{"formula": "ordered Ga0.5Al1.5O3", "sg": "R32", "xc": "PW91", "remark": "doubtful: it includes the strain energy of another functional's geometry", "energy relative to the R3 order [meV/atom]": 8.767}
{"formula": "ScIn3O6", "sg": "R-3", "xc": "WC", "remark": "doubtful: it includes the strain energy of another functional's geometry", "energy relative to the R3 order [meV/atom]": -7.248}